PBE gives cubic Ga2Si2Te5 [F-43m] a formation energy from the elements of -0.15 eV per atom.
r2SCAN+U predicts that Ni2FeO2(BO3) [Pbam] has a ρ_calc of 5.16 g/cm^3 and an energy relative to the most stable decomposition products of -20 meV atom⁻¹. Experimentally, it has a density of 5.19 g/cm³ (bonaccordite).
PBE predicts that trigonal Al2MoTi3 [P-3m1] has a magnetic moment of 0.00 μB per atom.
r²SCAN predicts that monoclinic Hf2N6Zr3 [C2/m] has a magnetic moment of 0.00 μB per atom.